First-principles data

1. C dangling bond on a top-layer C_Si antisite back-bonded to three C atoms near the polar-face SiO$_{2}$/4H-SiC interface (model 4), 0.9 Å into the 4H-SiC from interface 1, the Si face, (0001), of 4H-SiC against SiO2, total charge 0, reaction: C-H → bare C + H on a nearby anion: HISS + transition-state theory with a kT/h prefactor (remark: one path at one site in one model; the same calculation in HSE06 missed its lab check) log10 of the zero-point-corrected forward rate per second (at 125 °C) -41.0, log10 of the zero-point-corrected forward rate per second (at 400 °C) -18.7